formula  system  theory  nearest-neighbour C_ads–Rh_surf distance [Å]  adsorbate F–C bond length [Å]
CF$_{3}$* on I-precovered Rh(111), 4.0 I nm⁻²  simulation cell of 1.01 nm² in the surface plane  rev-vdW-DF2  2.03  1.38